Computed values

At the HISS level, an O vacancy near the SiO2/strained-Si0.75Ge0.25(001) interface, strain set by Si (0.9 Å into the Si0.75Ge0.25 from interface 1, total charge +1, reaction: Si-H-Si → Si-Si + H on a nearby anion) (remark: one path at one site in one model; not checked against measurements) shows a forward reaction barrier of 1.98 eV, an ETS − EFS of 1.15 eV and a reaction energy ΔEr (EFS − EIS) of 0.83 eV. At the DFT-HSE06 level, a near-interfacial (V_O + NH) defect in a-SiO2/a-InGaZnO4 heterostructure model 2 (d_int = 1.7 Å (in a-SiO2, from interface #1)) (remark: one site in one model) shows a total spin magnetic moment (q = 0) of 0.00 μB. At the scalar-relativistic CCSD(T) level, the isolated neutral Na–Se diatomic system (lowest electronic state found, relative to the separated-atom limit) (remark: not checked against measurements) shows a pair potential V(r) at r = 1.8 Å of 1.579 eV, a pair potential V(r) at r = 2 Å of -0.443 eV and a pair potential V(r) at r = 2.2 Å of -1.671 eV. According to DFT-r2SCAN, an O atom (bonded to 2 In and 2 Zn; 3.57 Å from the defect) at interstitial H (charge -1; as H on metal; nearest metals In at 1.8 Å, Ga at 2.8 Å, In at 3.1 Å, In at 3.1 Å and Zn at 3.2 Å) in reduced-density amorphous InGaZnO4 (ρ = 4.75 g cm⁻³) (remark: such values missed their lab check; a learned potential made the glass; usually not the lowest form at this charge; the sign means little, as η is near 1) has a NQCC C_Q for ¹⁷O of 1.46 MHz and an EFG tensor asymmetry of 0.94. According to detailed balance with unit sticking on r²SCAN+rVV10//rev-vdW-DF2, cyclo[CH2CH2CH2CHCH] adsorbed on Si-terminated PtSi(011) (axes b < a < c) (remark: the same calculation in rev-vdW-DF2 missed its lab check on binding energies) has a log₁₀ of the desorption rate coefficient in s⁻¹ at 200 °C of -4.2, a log₁₀ of the desorption rate coefficient in s⁻¹ at 300 °C of -0.3 and a log₁₀ of the desorption rate coefficient in s⁻¹ at 400 °C of 2.4. According to r²SCAN+rVV10, the band of the Si-H stretch of SiH bonded to two Cl and Ge (one mode per cell) at the reacting site after the step SiH2Cl2(g) → SiHCl2* + H* (at the two atoms of one dimer (bare Si and bare Ge)) on clean Si(001)-(2×1) surface (in-plane cell area of 2.4 nm²) (remark: not checked against measurements; this method's intensities are noisy on Si and Ge, and weak ones by twofold or more; the product may have lower forms) has an infrared intensity I⊥ (per cell, field perpendicular to the surface plane) of 0.3 km/mol. At the r²SCAN+rVV10//rev-vdW-DF2 level, the reaction CH2CHCH* → CHCHCH* + H* on Co(0001) (remark: not checked against measurements) shows a ΔE_rxn (species adsorbed separately) of 0.04 eV. According to PBE0-D3(BJ)//ωB97X-D3(BJ), the gas-phase electron-impact dissociative ionization e + IrF2Cl2 → IrF2Cl⁺ + Cl + 2e (remark: not checked against measurements; a ground state's spin is unsure) has a thermochemical reaction threshold ΔE(0 K) of 12.97 eV. According to r²SCAN + Boltzmann transport, Cu2HfIn (Fm-3m) (remark: this method missed its lab check) has a λ_mfp at 295 K, from ρλ/ρe-ph of 9.81 nm and a current-weighted electron mean free path at 295 K of 10.0 nm. At the r²SCAN+rVV10 level, w-MgSe with a 180° domain wall on (11-20) (armchair IDB, +3% biaxial strain in the c-plane) (remark: not checked against measurements) shows a domain wall energy of 71 mJ/m², a Peierls energy barrier for one-step translation of the whole domain wall of 67.4 mJ/m², a critical field for barrierless motion of the entire domain wall at 0 K of 14 MV/cm and a difference in polarization between the domains on either side of the wall of 89.6 μC cm⁻². According to rev-vdW-DF2, ruthenium cluster containing 4 atoms on alpha-cristobalite SiO2(101), single silanol density 4.9 per nm² (no chemical reaction with the support) (remark: the same calculation in r2SCAN+rVV10 missed its lab check; rests on an intact structure that is metastable against reacting with the surface; the flat form isn't level) has an energy of the heaped or upright form less the flat-lying form of -0.44 eV. According to DFT-PBEsol, a supported Sb_3 cluster on a single layer of WSe2 (most stable configuration found, no reaction with the surface) (remark: the same calculation in r2SCAN+rVV10 missed its lab check; a cluster changed between flat and heaped in this method) has a cluster binding energy per atom vs. separated adatoms on the surface (positive = bound) of 1.93 eV, a ΔE for detaching one adatom to infinite separation on the surface of 2.61 eV and an E_bind per atom, free-atom reference (positive = stable) of 2.17 eV. According to RPBE + harmonic transition-state theory on rescaled r²SCAN geometries and vibrations, O_i diffusion in gold (Fm-3m) (in 1 bar H2O + 1 bar H2, dilute limit assumed, compound phases excluded) (remark: the same calculation in r2SCAN missed its lab check on diffusivities) has a log₁₀[Φ/(atoms m⁻¹ s⁻¹)] at 100 °C of -35.7, a log₁₀[Φ/(atoms m⁻¹ s⁻¹)] at 400 °C of -10.5 and a log₁₀[Φ/(atoms m⁻¹ s⁻¹)] at 800 °C of 1.3. At the HSE06 on r²SCAN+rVV10 geometries level, polar orthorhombic (Pca21) ZrO2 with Ce on 6.25% of the cation sites ((111) film at +2% biaxial strain, one quasi-random Zr30Ce2O64 cell, uniform polarization reversal with oxygen crossing the cation planes, through Pbcm) shows a calculated band gap (at the transition state) of 3.84 eV. At the r²SCAN ΔSCF on r²SCAN+rVV10 geometries level, a Cl atom (bonded to Zr) of intact adsorbed ZrCl4 on hydroxylated monoclinic HfO2(-111), with 2.3 terminal OH and 2.3 bridging OH per nm² (coverage 0.76 per nm²) (remark: not checked against measurements; at best metastable, as a reacted form is lower; a bond of the surface opens) shows a Cl 2p3/2 core-electron binding energy shift (ΔCEBE) relative to Cl bound to Zr in an isolated ZrCl4 molecule of -2.66 eV, an initial-state part of BE(Cl 2p3/2) − BE(2p3/2 of Zr-bonded Cl in ZrCl4 gas) of -1.51 eV and a final-state contribution to the Cl 2p3/2 core-level shift relative to Cl bonded to Zr in gas-phase ZrCl4 of -1.15 eV. At the HSE06 on r²SCAN geometries level, an O atom (bonded to 3 Ga and 1 Zn; to 2 Ga and 1 Zn without the defect; 3.24 Å from the defect) at an O vacancy (charge 0; the missing O was bonded to 2 Ga and 1 Zn; nearest metals Ga at 1.6 Å, Ga at 1.6 Å, Zn at 2.4 Å, Zn at 3.2 Å and Zn at 3.6 Å) in amorphous In-Ga-Zn oxide (In:Ga:Zn = 1:1:2) (remark: such values missed their lab check; a learned potential made the glass) shows a NQCC C_Q for ¹⁷O of -2.61 MHz. At the optB88-vdW//rev-vdW-DF2 level, CoCl2 adsorbed on the Co/Si-terminated CoSi(100) surface (remark: the same calculation in rev-vdW-DF2 missed its lab check) shows an adsorption energy, with more negative values meaning stronger binding of -3.85 eV and a formation energy relative to Co(s), HCl(g) and H2(g) of -2.57 eV. At the B2GP-PLYP-D3(BJ)//ωB97X-D3(BJ) level, the gas-phase electron-impact dissociative ionization e + SeO2(OH)2 → SeO(OH)2⁺ + O + 2e (remark: not checked against measurements) shows a thermochemical reaction threshold ΔE(0 K) of 13.03 eV. According to rev-vdW-DF2, CH2CHC adsorbed on the Ru (10-15) facet has a net Bader charge of the adsorbate of -0.73 e, a work-function difference between the surface with and without the adsorbate, one adsorbate per 1.35 nm² of -0.24 eV and a harmonic ν_max of the adsorbate of 3035 cm⁻¹. According to DFT-HSE06, a carbon-for-nitrogen substitution in wurtzite gallium nitride (P63mc) (remark: a charge may not be stable; not checked against measurements) has a no-phonon line energy for electron trapping by the defect in charge state 0 of 2.42 eV, a relaxation energy for electron capture in charge state 0 of 0.56 eV, a mean phonon energy ħω for electron capture at q = 0 of 63 meV, a Huang–Rhys factor S (lower bound, electron capture, q = 0) of 9.0, a configuration-coordinate crossing-point barrier for electron capture by the 0 charge state of 1.53 eV and a PL peak position for radiative electron capture by the 0 charge state of 1.86 eV. According to ωB97X-D3(BJ), the transition state of the gas-phase reaction HfCpCl3 + cyclo[OSiH2OSiH2] → Hf(OSiH2OSiH2(cyclo[CHCHCHCHCH]))Cl3 (singlet path; second reactant: a molecular model of a siloxane ring of two Si; surface modeled: silica) has a forming Si–C bond length of 2.31 angstrom and a MBO(Si···C) for the bond being formed of 0.42. At the optB88-vdW//rev-vdW-DF2 level, Ti(CH3)Cl2(a) → Ti(CH3)Cl(a) + Cl(a) on the Al-terminated (110) face of Al3Ti (remark: the same calculation in rev-vdW-DF2 missed its lab check; no saddle was found on the path) shows an Ea along the proposed path (from the adsorbed reactant) of 0.39 eV. According to r²SCAN+rVV10, layered hexagonal (held flat) GaN with Ca on 33.3% of the cation sites and Ta on 16.7% of the cation sites (stress-free, one quasi-random Ga24Ca16Ta8N48 cell) has an effective coordination number of N of 3.7 and an average bond distance of N to its bonded neighbors of 2.066 angstrom. At the DFT-PBEsol level, a coherent periodic TiO2/SnO2 multilayer in the anatase structure with (001)-oriented layers (2 and 2 cation planes in turn, stress-free, space group Pmma, the ideal anatase cell's axes a ≤ b, single domain at 0 K and fixed strain) (remark: the same calculation in r2SCAN+rVV10 missed its lab check) shows a dielectric constant κ normal to the layers, averaged over the field range ±1 MV/cm of 13.9, a P(1 MV/cm) − P(0) normal to the layers of 1.15 μC cm⁻² and a stored energy density U at 1 MV/cm along the stacking direction of 0.57 J/cm³.